| crystal | space group | case | method | remark | result |
|---|---|---|---|---|---|
| SiH$_3$ on Si$_{0.5}$Ge$_{0.5}$(100)-(2×1):H, one H on every dimer atom | - | coverage 0.82 per nm², reacted: SiH4 (with H from the surface, unbound) | RPBE-D3//r2SCAN+rVV10 | not checked against measurements; one random arrangement of the alloy; other products may be lower | energy change on reactive adsorption of the gas-phase molecule (negative if exothermic) -1.10 eV |
| Al$_2$H$_2$Sr | #164 | r2SCAN-relaxed structure | LAK + Boltzmann transport with a constant mean free path | the same calculation in r2SCAN missed its lab check; its Fermi surface is small, so slight doping could change this greatly; the mean Hall coefficient's sign depends on the scattering that is assumed | ordinary low-field Hall coefficient R$_H$ for B ∥ a at 295 K (negative for electrons) -145 ×10⁻¹⁰ m³/C; low-field ordinary Hall coeff. (295 K, B ∥ c, n-type negative) 61.2 ×10⁻¹⁰ m³/C; direction-averaged initial slope dρ_H/dB of the ordinary Hall resistivity at 295 K (negative if electron-like) -76.3 ×10⁻¹⁰ m³/C |